At the r²SCAN level, an additional atom of rhodium in CoSi$_2$ in Fm$\bar{3}$m (on a Co site, having kicked out the Co atom) (remark: not checked against measurements) shows a formation energy above that of the most favorable Rh site, at the Co-rich extreme where the formation energy of a native defect falls to zero of 0.03 eV, a formation energy above that of the most favorable Rh site, at the Si-rich extreme where the formation energy of a native defect falls to zero of 0.96 eV and a relative formation energy of Rh (most stable site = 0) at chemical potentials midway between the two limits of 0.50 eV.